First-principles data

According to rev-vdW-DF2//r²SCAN+rVV10, the reaction Al (adatom) + In (top layer) → Al (top layer) + In (adatom) (incorporation of an adatom) on adsorbate-free InAs(110) (A = 1.57 nm² per surface cell) (remark: not checked against measurements) has an incorporation energy ΔE (exothermic negative) of -0.93 eV.